formula, space group, case, theory, remark, result
tetragonal Mn-Co-Ga compound MnCo2Ga3, P4/mmm, -, r²SCAN, -, compression modulus 149 GPa
tetragonal yttrium tin telluride (Y5SnTe4), I4/m, "V_Te^×, 30-atom cell, chemical potentials of the pure elements", HSE06, doubtful: it includes the strain energy of another functional's geometry, formation enthalpy 3.94 eV
orthorhombic Ca-Mg-In compound CaMgIn, Pnma, -, AM05, doubtful: it includes the strain energy of another functional's geometry, E_form -0.33 eV atom⁻¹
trigonal molybdenum chromium carbide (MoCrC2), P-3m1, "Ni_Cr (site 1 of 2), on 1 of 8 sublattice sites", r2SCAN+rVV10, -, energy of substitution 1.82 eV
cubic AgBC4N4, P-43m, "Pt_B, on 1 of 4 sublattice sites", WC, doubtful: it includes the strain energy of another functional's geometry, energy of substitution 2.76 eV
triclinic SrPb2O2BrCl, P-1, -, r2SCAN+rVV10, -, ρ 6.236 g/cm3; average distance from each atom to its closest neighbor 2.486 Å; lattice constant a 7.016 Å; unit-cell parameter b 7.018 Å; lattice parameter c 7.849 Å; average bond length from Cl to its 2 closest atoms 2.881 Å
tetragonal niobium molybdenum nitride (NbMoN), P4/nmm, "(1 0 0) surface, 10.8 Å thick layer", r²SCAN, -, surface energy 3.23 J/m2
rhombohedral sodium indium bismuth iodide (NaIn2BiI6), R3, -, GGA-PBEsol, -, Hill shear modulus 2.50 GPa; VRH Young's modulus 7.07 GPa; elastic stiffness c11 19.47 GPa; elastic stiffness c12 16.13 GPa
L21 FeCo2Ge, -, -, optB88-vdW, doubtful, spin polarization ratio near the Fermi energy -67.28 %
AlB2-type MnB2, -, "Co_Mn, on 1 of 8 sublattice sites", PET-OMat-S (machine-learned potential), -, energy of substitution 1.13 eV
tetragonal Fe-Co compound Fe5Co4, I4/mmm, -, PBEsol+DMFT, -, largest persistent d-electron local moment in the paramagnet 2.162 μB; instantaneous d-shell moment (maximum over sites) 2.534 μB
rhombohedral magnesium aluminum selenide (MgAl2Se4), R-3m, "two-dimensional structure, 2-layer-thick film", HSE06+D3, -, electron affinity χ 3.27 eV
tetragonal Mn3SiC, I4/mcm, -, HSE06, -, theoretical Eg 0.00 eV
orthorhombic Ta-Mn-Ni-Rh compound TaMnNiRh5, Pmmm, -, r²SCAN, -, E_form -0.40 eV atom⁻¹
orthorhombic Sn2PbMg2Se2Te3, Immm, -, B1WC, doubtful: it includes the strain energy of another functional's geometry, mixing energy relative to Pb3Mg2Se2Te3 and Sn3Mg2Se2Te3 in the Immm structure 1.020 meV/atom
hexagonal Ta2BP, P6_3/mmc, -, GGA-PBEsol, -, density of electronic states g(E) within roughly 0.2 eV on either side of the Fermi level 0.222 states/eV per atom; Hill shear modulus 158.5 GPa; VRH Young's modulus 388.6 GPa; elastic stiffness c11 381.0 GPa; elastic stiffness c12 134.4 GPa; elastic stiffness c13 166.9 GPa
Ti4N, Pm-3m, -, HISS, -, theoretical Eg 0.00 eV
rhombohedral CdCN2, R-3m, "Mn_Cd, on 1 of 13 sublattice sites", GAM, doubtful: it includes the strain energy of another functional's geometry, energy of substitution -0.91 eV
monoclinic Y3In3Se5S, Cm, -, GGA-PBEsol, doubtful, static relative permittivity 32.2
monoclinic Pt-Au-Ag compound Pt2AuAg8, C2/m, "(0 0 1) surface, 6.1 Å thick layer", HSEsol, doubtful: it includes the strain energy of another functional's geometry, surface energy 1.53 J/m2
TiTa2Si2, P4/mbm, -, r²SCAN, -, lattice constant a 6.626 Å; lattice parameter c 3.494 Å
HfV3C4, R-3m, "neutral Hf-on-V antisite (site 2 of 2), 32-atom cell", GGA-PBEsol, -, density of electronic states g(E) within roughly 0.4 eV on either side of the Fermi level 0.430 states/eV per atom
rhombohedral potassium zirconium telluride (KZrTe2), R3m, "Sb_Te (site 2 of 2), on 1 of 14 sublattice sites", GGA-PBEsol, -, density of electronic states g(E) within roughly 0.4 eV on either side of the Fermi level 0.480 states/eV per atom
TaAs2, C2/m, "neutral As vacancy (8-fold site), 36-atom cell, Ta-rich", PET-OMat-S+D3(BJ) (machine-learned potential), -, formation enthalpy 2.33 eV